Ni2V3 (space group I4/mmm), uniaxial strain ε = +2% along [001]; BLYP; density of states within about 0.2 eV of the Fermi energy: 1.012 states/eV per atom; strain energy: 3.729 meV atom⁻¹; uniaxial stress (tension positive): 4.801 GPa
V2Pd (space group P4/nmm), at 2 GPa; HSE06 hybrid DFT; density of states within about 0.2 eV of the Fermi energy: 0.611 states/eV per atom
fcc Cu, uniaxial [110] strain of +2%, laterally clamped; WC; density of states within about 0.2 eV of the Fermi energy: 0.304 states/eV per atom; average electron speed at the Fermi level: 10.80 10⁵ m/s; orientationally averaged unscreened plasma frequency: 8.942 eV; mean ρ0 × λ over crystal directions: 6.679 10⁻¹⁶ Ω m²; vs experiment: unstrained Cu (Fm-3m): plasma energy = 9.04 eV (unscreened Drude value)
CoIrV (space group P63/mmc), +1.5% biaxial strain parallel to (0001), zero out-of-plane strain; SG4; density of states within about 0.2 eV of the Fermi energy: 0.728 states/eV per atom; strain energy: 12.17 meV atom⁻¹; mean in-plane stress σ∥ (positive = tensile): 10.46 GPa
PPdSr (space group I41md), uniaxial [100] strain of -1.5%, laterally clamped; MS2; density of states within about 0.2 eV of the Fermi energy: 0.411 states/eV per atom; strain energy: 2.091 meV atom⁻¹; uniaxial stress (tension positive): -1.847 GPa
HfMoS6Ta (space group P3m1); DFT (PBEsol); density of states within about 0.2 eV of the Fermi energy: 0.367 states/eV per atom
Ru4NiPdAl4 (space group Amm2), -1.5% uniaxial strain along [001]; HSE06 hybrid DFT; density of states within about 0.2 eV of the Fermi energy: 0.687 states/eV per atom; strain energy: 1.992 meV atom⁻¹; uniaxial stress (tension positive): -3.113 GPa
Al2Pd (space group Fm-3m), (001) plane strained biaxially by +1.2%; HSE06 hybrid DFT; density of states within about 0.2 eV of the Fermi energy: 0.331 states/eV per atom; average electron speed at the Fermi level: 12.34 10⁵ m/s; strain energy: 2.181 meV atom⁻¹; mean in-plane stress σ∥ (positive = tensile): 1.758 GPa